Calculated properties

At the r²SCAN+rVV10 level, potassium at an interstitial site in antimonselite (Sb2Se3) (remark: this charge state isn't settled) shows a d_NN(K–Se) at q = -1 of 3.01 Å.